Computed values

Compound	Symmetry	Case	Functional	Remark	Result
rhombohedral Ga4In3N4As3	R3m, rhombohedral	-	SevenNet-l3i5 (machine-learned potential)	-	c44 27.42 GPa; Poisson's ratio νH in the Hill approximation 0.345; Vickers hardness HV from an empirical formula 4.359 GPa; isotropic aggregate VP 4.560 km/s; S-wave velocity of the polycrystalline material 2.216 km/s; Debye temperature derived from elastic moduli 281.6 K
SrVCoP2	I-4m2	-	MS-B86bl	-	computed band-gap energy 0.0 eV
cubic Ni2GeO4	Fd-3m, cubic	-	PBEsol	-	atomic volume 10 Å³ per atom
tetragonal LaNaK2F6	I4/m, tetragonal	(001) biaxial strain, ε = +0.75%	r²SCAN	-	atomic volume 18 Å³ per atom
orthorhombic In5Au	Cmmm, orthorhombic	-	r²SCAN	-	computed band-gap energy 0.0 eV
Cs2LiInCl6	Fm-3m	-	r2SCANh	-	computed min. direct gap 4.345 eV
cubic Hg3SnS4	P-43m, cubic	-	PBEsol	doubtful: the gap is so narrow that the bands may be inverted	average electron effective mass 0.28 m_0
tetragonal GaNaGeO4	I-4, tetragonal	-	PBEsol	-	atomic volume 14 Å³ per atom
tetragonal Mg4PbP2Bi2	P4/mmm, tetragonal	-	PBEsol	doubtful: the average over energy may be far from the value at the Fermi level itself, and can even change the other way	density of states within about 0.2 eV of the Fermi energy 0.616 states/eV per atom
monoclinic Re2YLaCSi2	Cm, monoclinic	-	r²SCAN	-	formation energy per atom -0.7 eV per atom
monoclinic Cu2Ag2Pd3	C2/m, monoclinic	-	EAM (force field)	-	atomic volume 15 Å³ per atom
monoclinic SnTiS2Se2	C2/m, monoclinic	(100) biaxial strain, ε = +1.6%	rVV10	-	density of states within about 0.2 eV of the Fermi energy 0.301 states/eV per atom; energy difference ΔE with respect to the unstrained lattice 3.988 meV/atom; average in-plane stress (tensile positive) 1.634 GPa
cubic Ti2U	Fd-3m, cubic	-	PBEsol+SOC	-	density of states within about 0.2 eV of the Fermi energy 2.157 states/eV per atom
FeO2Cl	C2/m	-	HSE06	-	magnetization M 0.0 Bohr magnetons per atom
B2 RuV	-	-	RPA@PBEsol	doubtful: it includes the strain energy of another functional's geometry	formation energy per atom -0.3 eV per atom
KBaP	F-43m	-2.4% biaxial strain in the (110) plane	HSE06	-	crystal density 3.189 g/cm3; average distance from each atom to its closest neighbor 3.239 Å; smallest first-neighbour distance of barium 3.236 Å; distance from Ba to its farthest first-shell neighbor 3.314 Å; relative change in the (110) interplanar spacing 2.100 %
triclinic CuSiF6	P-1, triclinic	-	PBE0-1/3	-	computed band-gap energy 7.4 eV
rhombohedral AsCl3	R-3, rhombohedral	at 6 GPa	LDA	doubtful: it relaxed to a cell whose proportions differ from the given one's by over 8%	atomic volume 20 Å³ per atom
ilmenite TiNiO3	R-3, rhombohedral	at 12 GPa	HLE17	doubtful	average electron effective mass 2.71 m_0
C3S8	P-1	at 3 GPa	rVV10	-	computed min. direct gap 1.348 eV
rhombohedral Sc2SbSe	R-3m, rhombohedral	-	PBEsol	-	c13 61.53 GPa; c33 122.8 GPa; c44 66.56 GPa; Poisson's ratio νH in the Hill approximation 0.257; isotropic aggregate VP 5.060 km/s; S-wave velocity of the polycrystalline material 2.892 km/s
orthorhombic Au2NiCo3Mn2N	Fmm2, orthorhombic	(001) biaxial strain, ε = -1.5%	r²SCAN	-	distance from Co to its farthest first-shell neighbor 2.020 Å; relative change in the (001) interplanar spacing 1.454 %
tetragonal NiIr8	I4/mmm, tetragonal	ε_[100] = -1.5%, uniaxial	r²SCAN	-	density of states within about 0.2 eV of the Fermi energy 1.031 states/eV per atom; energy difference ΔE with respect to the unstrained lattice 5.472 meV/atom; tension-positive uniaxial stress -8.690 GPa
monoclinic Ni10Pd4CoFe	C2/m, monoclinic	ε_[010] = +0.5%, uniaxial	PBEsol	-	density of states within about 0.4 eV of the Fermi energy 1.283 states/eV per atom; spin polarization near the Fermi level -52.17 %; largest local magnetic moment (spin contribution) 2.731 μ_B; energy difference ΔE with respect to the unstrained lattice 0.200 meV/atom; tension-positive uniaxial stress 1.069 GPa
orthorhombic Al5Cu2NiCoRu	Amm2, orthorhombic	-3.6% strain along the [001] axis, no transverse cell relaxation	HSE06	-	magnetization M 0.1 Bohr magnetons per atom
monoclinic CuCo2VZr2	P21/m, monoclinic	-	r2SCAN+rVV10	-	atomic volume 14 Å³ per atom
cubic TiZnF6	Fm-3m, cubic	at 16 GPa	G0W0+BSE	-	electron–hole binding energy of the lowest direct excitonic state 1.969 eV; optical gap (lowest bright exciton) 6.609 eV; refractive index at 589 nm including excitonic effects 1.540
tetragonal Nb2TiC2	P4/mbm, tetragonal	-	PBEsol	-	density of states within about 0.2 eV of the Fermi energy 0.305 states/eV per atom
AuCu3-type In3U	-	-	PBEsol	-	magnetization M 0.0 Bohr magnetons per atom
orthorhombic Ni2PtCo2Mn3	Fmm2, orthorhombic	(001) biaxial strain, ε∥ = +2.4%, ε⊥ = 0	HSEsol	-	computed band-gap energy 0.0 eV
orthorhombic TaMgO3	Cmcm, orthorhombic	-	LAK	-	density of states within about 0.2 eV of the Fermi energy 0.132 states/eV per atom
monoclinic TaCrMg2N4	P2/m, monoclinic	ε_[100] = +0.75%, uniaxial	SevenNet-0 (machine-learned potential)	-	energy difference ΔE with respect to the unstrained lattice 0.390 meV/atom; tension-positive uniaxial stress 1.691 GPa